First-principles data

[r2SCAN] zirconium chromium nitride (ZrCrN₂) (P4/mmm), biaxially strained by +0.75% in the (001) plane: mean density of states in a window of roughly ±0.2 eV centred on EF = 0.347 states/eV per atom, mean Fermi velocity ⟨vF⟩ = 5.600 10⁵ m/s, degree of spin polarisation around EF = 45.85 %, maximum spin magnetic moment on a single atom = 3.161 μ_B, strain-induced change in total energy = 1.755 meV/atom, avg. in-plane stress (+ = tension) = 3.544 GPa
[r2SCAN] HfZrCN (P3m1), -2.4% uniaxial strain along [1-100]: mean density of states in a window of roughly ±0.2 eV centred on EF = 0.283 states/eV per atom, mean Fermi velocity ⟨vF⟩ = 5.605 10⁵ m/s, strain-induced change in total energy = 9.647 meV/atom, σ (uniaxial, tension positive) = -10.39 GPa
[WC] CsCl-type InTe: mean density of states in a window of roughly ±0.2 eV centred on EF = 0.681 states/eV per atom, mean Fermi velocity ⟨vF⟩ = 7.134 10⁵ m/s
[PBE] Nb₄SiCN₂ (C2/m), biaxially strained by +4.5% in the (001) plane: mean density of states in a window of roughly ±0.2 eV centred on EF = 0.469 states/eV per atom, strain-induced change in total energy = 54.71 meV/atom, avg. in-plane stress (+ = tension) = 13.13 GPa
[PBE] intermetallic PtNi₂Sn (Fm-3m): mean density of states in a window of roughly ±0.2 eV centred on EF = 0.615 states/eV per atom, mean Fermi velocity ⟨vF⟩ = 5.529 10⁵ m/s
[LDA] Nb₂VGeSi₅ (I4mm): mean density of states in a window of roughly ±0.2 eV centred on EF = 0.342 states/eV per atom
[MS2] strontium gold zirconium selenide (SrAu₂ZrSe₄) (Imm2): mean density of states in a window of roughly ±0.2 eV centred on EF = 0.138 states/eV per atom
[LDA (VWN)] intermetallic Pd₂In₂Bi (P3m1), constrained to the Ni₂In₂Bi lattice: mean density of states in a window of roughly ±0.2 eV centred on EF = 0.424 states/eV per atom
[optB88-vdW] hafnium telluride (HfTe₂) (P-3m1): mean density of states in a window of roughly ±0.2 eV centred on EF = 0.229 states/eV per atom, mean Fermi velocity ⟨vF⟩ = 4.068 10⁵ m/s
[LDA] SnSi2 (P6/mmm): mean density of states in a window of roughly ±0.2 eV centred on EF = 0.558 states/eV per atom, mean Fermi velocity ⟨vF⟩ = 11.00 10⁵ m/s
[rSCAN] intermetallic FeCoPd₂ (Fm-3m): mean density of states in a window of roughly ±0.2 eV centred on EF = 1.645 states/eV per atom, mean Fermi velocity ⟨vF⟩ = 2.081 10⁵ m/s, degree of spin polarisation around EF = -89.60 %, maximum spin magnetic moment on a single atom = 3.307 μ_B
[WC] iron cobalt silicide (Fe₃Co₃Si₂) (R3m), biaxially strained by -3% in the (0001) plane (remark: doubtful): mean density of states in a window of roughly ±0.2 eV centred on EF = 0.547 states/eV per atom, degree of spin polarisation around EF = -20.68 %
[PBE] strontium titanium niobium oxide (Sr₂TiNbO₆) (P4/mmm), at 2 GPa: mean density of states in a window of roughly ±0.2 eV centred on EF = 0.199 states/eV per atom
[RPBE] tantalum phosphide (TaP) (Fm-3m): mean density of states in a window of roughly ±0.2 eV centred on EF = 0.699 states/eV per atom
[r2SCAN] Ni₄SiGe (P-6m2), constrained to the Pd₄SiGe lattice: mean density of states in a window of roughly ±0.2 eV centred on EF = 0.762 states/eV per atom
[PBEsol] cobalt palladium silicide (CoPdSi₂) (Pmc2₁), constrained to the PtPdSi₂ lattice: mean density of states in a window of roughly ±0.2 eV centred on EF = 0.332 states/eV per atom